Computed values

We ran DFT-HSE06 on a carbon vacancy close to the interface between a SiO2 overlayer and 4H-SiC(11-20) (4-fold Si-coordinated site in 4H-SiC, 6.9 Å away from interface 1) (remark: one site in one model; this method missed its lab check) and found that its isotropic Si-29 hyperfine coupling of the atom with the most spin (charge state -1) is -320.9 MHz.